Simulation summary

Q: What does sX-LDA give for BaSiGe in P213 (remark: doubtful: it includes the strain energy of another functional's geometry)?
A: The ΔH_mix relative to BaSi2 (P4332) and BaGe2 (P4332) is 12.08 meV per atom.